TASK run on missing germanium atom near the interface of pseudomorphic Si0.5Ge0.5 on Si(001), 3.5 Å deep in Si0.5Ge0.5, measured from interface 1 (remark: one site in one model; shallow levels aren't counted; a nearby site is lower; a lower state of another sort isn't counted) finished: equilibrium trap charge state with the Fermi level at Ev of Si0.5Ge0.5 = 0.00 e, thermodynamically stable charge state at EF = E_CBM in Si0.5Ge0.5 = -2 e